{"compound": "Ho5Tl3", "space_group": "P6_3/mcm, #193", "system": "temperature: 300", "method": "self-consistent phonons (a learned potential corrected by r2SCAN, on DFT's structure as the potential relaxed it when warm)", "static frequency of the softest supercell mode at 300 K from SCPH with an r2SCAN-corrected MLIP [cm-1]": -9, "static frequency of the softest cell-doubling mode at 300 K (SCPH, r2SCAN-corrected potential) [cm-1]": -9, "static frequency of the lowest-lying zone-centre optic mode at 300 K by SCPH with an interatomic potential corrected to the r2SCAN level [cm-1]": 9, "SCPH anharmonicity parameter σ at T = 300 K with quantum nuclear motion, using an interatomic potential corrected to the r2SCAN level": 0.35, "mean atomic volume at 300 K by SCPH with an r²SCAN-corrected machine-learned force field [Å^3/atom]": 28.67, "vibrational free energy at 300 K from SCPH with an r2SCAN-corrected potential [meV per atom]": -83.5}